Calculated properties

beta-Ga2O3 (C2/m), Mg on Ga's site next to Sn on Ga's site, in its lowest form at each charge
functional: HSEsol
remark: not checked against measurements
ε(0/+1) − Ev: 0.42 eV
dε(+1/0)/dP, referenced to the VBM: -7 meV/GPa
∂(E_CBM − ε(+1/0))/∂P: 51 meV/GPa

monoclinic hafnia (P21/c, #14), complex formed by Y at the Hf position and Mg at the Hf position, charge 0, spin 1/2, about C1 symmetry, nucleus: Y with 7 O at 2.16 to 2.39 Å, part of the defect, 3.23 Å from the atom with the most spin
functional: DD-PBE0 on HSE06 geometries
site spin magnetisation (Voronoi-cell integration): 0.003 electrons

Cu (copper) (Fm-3m, #225), lead as a solute on the (111) face, Pb dopant occupying a step-edge Cu lattice site, one dopant per 7.6 Å step length, non-reconstructed (332) vicinal slab, 11.7 Å terraces, close-packed B-step with a triangular microfacet
functional: DFT-PBEsol
Δz above the unrelaxed step-edge atoms: 0.42 angstrom
lateral distance from the unrelaxed step edge (positive towards the lower terrace): 0.25 angstrom
shortest lead-copper distance: 2.65 angstrom

reaction NiCp2(g) + SiCl4(g) + 3 H2(g) → NiSi(s) + 2 CpH(g) + 4 HCl(g)
functional: ωB97M(2) with measured sublimation enthalpies and rev-vdW-DF2's formation energy of the solid
remark: the same calculation in ωB97M-V missed its lab check
ΔHr at 298 K: 2.11 eV

MgSe8Zn7 (F-43m, #216), Al in an interstitial position, ordered alloy
functional: DFT-r2SCAN
remark: the guest may have taken a host atom's site
Bader charge on Al for defect charge state q = +3: 2.26 e
Bader charge on Al for defect charge state q = +1: 2.16 e

AlN:Ge (P6₃mc) with [Ge] = 6.7×10²⁰ cm⁻³ (1.39% of Al sites), periodically doped with neutral impurities, r2SCAN cell parameters from before doping, excluding SOC
functional: TASK on r2SCAN geometries
remark: not checked against measurements
calculated majority-spin in-gap impurity band centroid above the valence band edge: 4.25 eV
calculated offset from the valence band maximum to the bottom of the majority-spin in-gap dopant band: 4.18 eV
calculated energy above Ev of the top of the majority-spin impurity band in the band gap: 4.28 eV
occupation of the spin-up (majority) impurity band in the bandgap: 100 %
Ge character of the majority-spin in-gap impurity band: 36 %
total projected weight on Ge's neighbors of the in-gap impurity states in the majority spin channel: 51 %

tetragonal PTO (P4mm, #99), K in an interstitial position
functional: DFT-HSE06
remark: a lower state may be missing; this method missed its lab check
maximum stable charge state, q_max: 1 e
minimum stable charge state: 0.00 e

reaction Si2H6* + Cl* → SiH3SiH2* + HCl* on Ru/Si-terminated CsCl-type RuSi(110) precovered with 7.2 Cl per nm², slab area 0.97 × 10⁻¹⁴ cm² per cell
functional: harmonic transition-state theory on r2SCAN+rVV10//rev-vdW-DF2
remark: the same calculation in rev-vdW-DF2 missed its lab check on clean surfaces' barriers; the surface itself rearranges; the layer rearranges into a higher form than its reference, and a lower one may exist; the barrier may be far too high, as the path may not begin at the reactant's lowest pose
log10(kf/s⁻¹) at 200 °C, per site at unit coverages: -2.5
log10(kf/s⁻¹) at 300 °C, per site at unit coverages: 0.5
log10(kf/s⁻¹) at 400 °C, per site at unit coverages: 2.6

Ge at the coincidence interface of Ir(111) with Ti-terminated TiN(111), one solute atom per 1.02 nm², matched at 16:13 surface cells, rotated by 13.9°, TiN strained by 0.8% and 0.8%
functional: DFT-PBEsol
remark: the same calculation in r2SCAN missed its lab check; an idealized interface, with no sites tried inside the TiN; the conductor would break within itself first
change in ideal work of separation per segregant atom, Rice-Wang thermodynamic model, segregant on the Ir fracture surface (negative if embrittling): -1.53 eV

wurtzite GaN (P63mc), Ge on Ga's site next to Li on Ga's site, charge -1, atom: Li with 4 N at 2.01 to 2.09 Å, part of the defect
functional: r2SCAN ΔSCF
remark: such values missed their lab check, which had only other elements
ΔEB(Li 1s) relative to Li_Ga (q = -2): 0.51 eV
initial-state term of ΔEB(Li 1s) (reference: Li on the Ga site, defect charge -2): 0.50 eV
Li 1s XPS shift due to final-state effects (referenced to lithium substituting for gallium in the -2 charge state): 0.01 eV

a-InGaZnO4 (6.9 OH/nm²), band of the bend of OH bonded to Ga (mixed with the bend of OH bonded to two Zn; the lower in wavenumber of 2 such; one mode per cell) at the reacting site before the step O-H* + O-AlCl2* → (O)2AlCl* + HCl (earlier: AlCl3 monomer binds at O-H and loses Cl as HCl), computational cell 1.2 nm² in area
functional: rev-vdW-DF2
remark: such values missed their lab check in r2SCAN+rVV10; one small patch, and a learned potential made the glass; other bonds also changed, which the equation doesn't show
harmonic frequency ω: 817 cm-1

fluorine-passivated α-Al2O3(0001) with 10.2 fluorine atoms per nm², reaction Al(DME)* + 3 F* → Al vacancy + AlF3(DME)(g) (DME = 1,2-dimethoxyethane) at a top Al atom (originally bonded to 3 F and 3 O), after surface restructuring, in a cell of 1.37 nm²
functional: ωB97M-V//r2SCAN+rVV10
remark: not checked against measurements; a state may be metastable; the surface has many rebuilt forms, and lower ones may exist
desorption energy (E_des) of the etch product: 5.49 eV

amorphous indium-gallium oxide (1:5 In:Ga), O atom (bonded to 1 In and 2 Ga; 3.24 Å from the defect) at interstitial H (charge -1; as a hydroxyl; nearest metals Ga at 2.4 Å, Ga at 2.5 Å, In at 2.6 Å, Ga at 3.0 Å and Ga at 3.1 Å)
functional: DFT-r2SCAN
remark: such values missed their lab check; a learned potential made the glass; metals trap two of the electrons, and in HSE06 such forms are almost never as stable as charge +1
C_Q (e²qQ/h) of ¹⁷O: 5.30 MHz
η (EFG): 0.31

TiF3-NHTi(OH)3 + H3PO4 reaction in water (Ti–N cleavage, cluster model of an oxidized Ti nitride surface), 3 additional explicit H₂O, etchant at 1 mol L⁻¹, path starting with binding of the new group at the metal center
functional: B3LYP-D4/C-PCM
remark: this method missed its lab check; rough, as its top isn't a saddle; the metal has fewer neighbors than in many solids, so may react far more easily than its film; the metal may hold too few waters; ωB97M-V's barriers on metals are below measured ones; forms with a further bridge, which can be much lower, were left out
Gibbs energy change at 25 °C on going from the structure at the foot of the ωB97M-V barrier to the one at its top: 42.7 kJ/mol

amorphous indium-gallium oxide (1:2 In:Ga), O atom (neighbours Ga at 1.82 Å (which has 4 O), Ga at 1.87 Å (4 O), In at 2.14 Å (5 O)), quenched sample no. 7, free of defects, convolved with a 1 eV broadening function, energies calibrated on the observed peak of ZnO
functional: r2SCAN with half a core hole
remark: such values missed their lab check; a learned potential made the glass
O K-edge absorption onset at a cross section of 0.25 Mb: 532.72 eV
O K-edge XAS intensity-weighted average energy (IWAE, 528–548 eV): 539.16 eV
energy of the 1st of 2 peaks in the oxygen K-edge X-ray absorption spectrum: 536.7 eV
O K-edge XAS peak position (peak 2 of 2): 538.2 eV

amorphous indium-zinc oxide (2:1 In:Zn), In atom (neighbours O at 2.07, 2.12, 2.15 and 2.18 Å; H at 1.84 Å; nearest metal Zn at 3.23 Å; 1.84 Å from the defect) at an O vacancy holding two H (charge 0; as two H on metals; the missing O was bonded to 3 In and 1 Zn; nearest metals In at 2.0 Å, In at 2.1 Å, In at 2.4 Å, Zn at 2.7 Å and In at 3.3 Å)
functional: HSE06 on r2SCAN geometries
remark: such values missed their lab check, which had only other elements; a learned potential made the glass
¹¹⁵In NQCC (C_Q): -64 MHz
η (EFG): 0.52

bare, siloxane-bridged (0001) surface of α-quartz SiO2, reaction BCl3 → BCl2* + Cl* (dissociative adsorption), simulation box cross-sectional area: 1.44 nm2
functional: r2SCAN+rVV10
remark: this method missed its lab check on barriers; another bond may react more easily; may be largely strain
activation energy of the backward reaction: 0.45 eV

RuO2 (P42/mnm), interstitial F, another low site, F next to 2 Ru and 4 O, host O displaced off the lattice sites, 1.19 Å from the nearest ideal O site
functional: DFT-r2SCAN
remark: run without spin, though r2SCAN would give the crystal moments
shortest fluorine-ruthenium distance: 2.00 angstrom
shortest fluorine-oxygen distance: 2.13 angstrom

atomic I on tetragonal-phase WSi2(112), Si termination, precovered by 5.6 I per nm², slab area 1.24 × 10⁻¹⁴ cm² per cell
functional: r2SCAN+rVV10//rev-vdW-DF2
remark: the same calculation in rev-vdW-DF2 missed its lab check on clean surfaces; the surface itself rearranges; the layer rearranges into a higher form than its reference, and a lower one may exist; the layer has a lower arrangement that the search missed; may include a further rebuilding of the surface
ΔE_ads (negative for stable adsorption): -1.72 eV
ΔE_ads relative to the clean surface (positive = weaker adsorption): 1.12 eV

all-amorphous SiO2-on-InGaZnO4 stack, O atom (bonded to 1 N at 1.26 Å and 1 Zn at 2.10 Å with an angle of 108°; bonded to the added N; 1.7 Å into the amorphous InGaZnO4 from the interface) at an O vacancy with added N (charge +5; 0.9 Å into the amorphous InGaZnO4 from the interface) in a stack
functional: HSE06 ΔSCF
remark: atoms' shifts narrowly missed their lab check; one small model of the interface; includes a wider rearrangement of the stack; an unsure alignment; atoms move off their sites
O 1s CLS vs. mean BE inside defect-free a-InGaZnO4: 3.22 eV

a-In–Ga–Zn–O with cation ratio In:Ga:Zn = 1:2:1, Zn atom (neighbours O at 1.85, 1.86 and 1.89 Å; nearest metal Ga at 2.99 Å; 2.54 Å from the defect) at an O vacancy (charge +2; the missing O was bonded to 2 In, 1 Ga and 1 Zn; nearest metals In at 2.3 Å, In at 2.5 Å, Ga at 2.5 Å, Zn at 2.5 Å and In at 3.3 Å)
functional: DFT-r2SCAN
remark: such values missed their lab check; a learned potential made the glass
C_Q (e²qQ/h) of ⁶⁷Zn: 60.6 MHz
η (EFG): 0.21

F-43m ZnTe host with arsenic incorporated at 3.12% of the tellurium lattice positions (5.6×10²⁰ cm⁻³), non-SOC calculation, ordered array of charge-neutral dopants, undoped r2SCAN+rVV10 cell parameters
functional: LAK on r2SCAN geometries
remark: not checked against measurements
hole–dopant coupling strength (RMS matrix element × cell volume, Δk = 0.52 Å⁻¹, 0.21 eV from the VBM): 52 eV Å³

HfZrO4 (HZO) (Pc, #7), Fe at the Hf position, N↑ − N↓ equivalent to 5 μB at q = +1 and 6 μB at q = 0
functional: DFT-r2SCAN
remark: the same atoms are lower as another defect; the spin is unsure; a lower electronic state was found; such energies were too low in their lab check
Eem^vert (e⁻ capture, initial q = +1): 2.81 eV

the gas-phase protolysis Co(CH2CHCH2)(CO)3 + HN(CH3)2 → Co(N(CH3)2)(CO)3 + CH3CHCH2
functional: transition-state theory with Eckart tunneling on PW6B95-D3(BJ)//ωB97X-D3(BJ)
remark: the same calculation in ωB97M-V missed its lab check on rates; needs a change of spin, so may be far slower
base-10 logarithm of the bimolecular rate constant in cm³ molecule⁻¹ s⁻¹ for the triplet path at 100 °C in the high-pressure limit: -30.0
base-10 logarithm of the bimolecular rate constant in cm³ molecule⁻¹ s⁻¹ for the triplet path at 200 °C in the high-pressure limit: -26.6
base-10 logarithm of the bimolecular rate constant in cm³ molecule⁻¹ s⁻¹ for the triplet path at 300 °C in the high-pressure limit: -24.2
base-10 logarithm of the bimolecular rate constant in cm³ molecule⁻¹ s⁻¹ for the triplet path at 400 °C in the high-pressure limit: -22.4

4H-silicon carbide, complex formed by a C vacancy and vanadium at the Si position, on the hexagonal site of C and the quasi-cubic site of Si, magnetic moment 1 μB at charge +2 and 2 μB at charge +1, metastable configuration at charge +1
functional: DD-r2SCAN
mass-weighted atomic displacement between the relaxed +2 and +1 charge states: 1.04 amu^½ Å
maximum atomic displacement between charge states +2 and +1: 0.11 angstrom

zinc-blende indium(III) phosphide (F-43m, #216), complex formed by S at the P position and O at the P position, charge +1, spin 1/2, about Cs symmetry, nucleus: O with 4 In at 2.30 to 2.31 Å, part of the defect, 2.31 Å from the atom with the most spin
functional: r2SCAN on HSE06 geometries
remark: this charge is never the stable one; in a test radical the isotropic part was over 25% off the all-electron value
¹⁷O A_iso: -306 MHz
A_dip(¹⁷O) (A∥ = A_iso + 2A_dip): -1.44 MHz

(-111)-oriented monoclinic ZrO2 after surface hydroxylation (4.5 × 10¹⁴ OH/cm² in bridging sites), O atom (bonded to H and C; donating an H bond to O) of intact adsorbed tBuCOOH, adsorbed at a surface density of 0.75 × 10¹⁴ per cm²
functional: HSE06 ΔSCF on r2SCAN+rVV10 geometries
remark: its lab check passed, but had no case like this; at best metastable, as a reacted form is lower
EB(O 1s) (adsorbate-free surface E_vac = 0, calibrated to one experimental line): 538.17 eV
O 1s BE shift from the substrate signal: 3.54 eV

wurtzite aluminum nitride (P63mc, #186), Tc at the Al position, charge -1, spin 5/2, about C3v symmetry, nucleus: Al with 4 N at 1.89 Å, 5.05 Å from the atom with the most spin
functional: DD-PBE0 on HSE06 geometries
remark: the isotropic part lacks core polarization
²⁷Al Fermi contact coupling A_iso: 3.18 MHz
²⁷Al anisotropic hyperfine constant b (A∥ = a + 2b): 0.34 MHz

gas-phase dissociative ionization e⁻ + MgPhCl → MgPh + Cl⁺ + 2 e⁻
functional: PBE0-D3(BJ)//ωB97X-D3(BJ)
remark: not checked against measurements
thermochemical threshold Eth(0 K): 17.66 eV

CH3–Si(111) with 100% coverage of the atop sites, F atom (bonded to C of the surface) of reacted F2 (split into CH3F (with CH3 from the slab, with no bond to the surface) and F (on Si)), adsorbed at a surface density of 0.87 × 10¹⁴ per cm²
functional: r2SCAN ΔSCF on r2SCAN+rVV10 geometries
remark: other products may be lower
EB(F 1s) (adsorbate-free surface E_vac = 0, calibrated to one experimental line): 691.17 eV

W(110)/wz-Al0.67Sc0.33N(0001)/W(110) heterostructure under short-circuit conditions, 8 cation planes thick, ordered alloy with zigzag chains of the rarer cation, bcc W strained to fit the film, abrupt single-domain model, with 1/3 N removed for each outermost cation at its top interface, polarized away from the top interface, at the interface that the polarization points toward
functional: r2SCAN+rVV10
remark: not checked against measurements
height of the first electrode layer above the film's outermost cations: 2.61 angstrom
out-of-plane buckling of the electrode's atomic layer adjacent to the film: 0.36 angstrom
net Bader charge on the half of the electrode adjacent to the interface: -3.79 e/nm²
⟨q_Bader⟩ of the film's outermost N atoms: -2.21 e
max. height of film N above the film's terminating cation layer: -0.33 angstrom

reaction Ir(CH2CHCHCH2)(Cp)* → Ir(CH2CHCCH2)(Cp)* + H* on Ir(211)
functional: optB88-vdW//rev-vdW-DF2
remark: the same calculation in rev-vdW-DF2 missed its lab check; the barrier may be too low, as DFT didn't follow the whole path; DFT didn't follow the whole path
Ea from the adsorbed reactant: 0.25 eV